Compound  Symmetry  System  Method  Remark  Result
ligand redistribution RhCl(PF₃)₂(g) + SiH₂I₂(g) → RhI(PF₃)₂(g) + SiH₂ClI(g)  -  -  transition-state theory with Eckart tunneling on ωB97M-V//ωB97X-D3(BJ)  not checked against measurements; overstated, as the saddle lies below the reactants  common logarithm of the high-pressure limiting rate coefficient in cm³ molecule⁻¹ s⁻¹ at 100 °C -9.8; common logarithm of the high-pressure limiting rate coefficient in cm³ molecule⁻¹ s⁻¹ at 200 °C -10.4; common logarithm of the high-pressure limiting rate coefficient in cm³ molecule⁻¹ s⁻¹ at 300 °C -11.3; common logarithm of the high-pressure limiting rate coefficient in cm³ molecule⁻¹ s⁻¹ at 400 °C -12.0
OH⁻-mediated Ti–O bond scission in the TiO₂ model cluster TiF₃-OTi(OH)₃ in water  -  3 further explicit waters, etchant at 1 mol/L, hydrolysis  PBE0-D3(BJ)/SMD//B3LYP-D4  this method missed its lab check; the change with temperature is unreliable; rough, as its top isn't a saddle; the metal has fewer neighbors than in many solids, so may react far more easily than its film; the metal may hold too few waters; ωB97M-V's barriers on metals are below measured ones; forms with a further bridge, which can be much lower, were left out  log10 of the per-bond transition state theory rate in s⁻¹ at 80 °C in 1 M etchant 8.0
SiO₂ (amorphous, Si:OH = 6:1, model formula Si₃₆O₇₅H₆)  -  reaction Si-O + CH3OH → Si-OCH3 + H-O of one molecule with one Si-O bond, at one 1.63 Å bond picked for a low transition state, with the attacked Si bonded to 4 O, and the leaving O to 2 Si at an angle of 136° to the bond  rev-vdW-DF2 on r2SCAN+rVV10 geometries  barely checked against measurements; the glass is a bond-switching model; probably about 0.2 eV too low, to judge by coupled cluster on molecules  ΔE‡ (relative to the separated gas molecule and glass) 0.43 eV
α-quartz silicon dioxide  #154  (Al_Si + S_O) complex, charge +2, spin 1/2, about C1 symmetry, nucleus: O with 1 Si at 1.61 Å and 1 Al at 1.68 Å, 2.82 Å from the atom with the most spin  HSE06 hybrid DFT  -  p-orbital spin population in the atom's PAW sphere 0.024 electrons